Simulation summary

compound	case	functional	remark	anharmonic wavenumber (Morse estimate) [cm-1]
β-Si3N4(0001) with 6.0 NH2 and 6.0 NH per nm²	band of the symmetric N-H stretch of weakly hydrogen-bonded NH2 bonded to Si (2 modes per cell) at the reacting site after the step N-H* + Mo(NtBu)2(NMe2)2 → N-Mo(NtBu)2(NMe2)* + HNMe2, 1.5 nm² cell	r2SCAN+rVV10	such values missed their lab check in r2SCAN+rVV10; the product may have lower forms; rough for a hydrogen-bonded group	3309